DFT results

Crystal	System	Functional	Remark	Shortest edge of the pseudocubic cell [Å]	Middle edge of the pseudocubic cell [Å]	Longest edge of the pseudocubic cell [Å]
ZrO2 + 6.25 at.% Ca (cation basis), orthorhombic Pbca, antipolar, with 3.12% of O sites empty to balance the dopant charge	lattice-matched to the polar phase's (001) plane under +2% biaxial strain, own minimum-energy orientation, cation disorder from a single Zr30Ca2O62 SQS	r²SCAN	not checked against measurements	4.997	5.203	5.344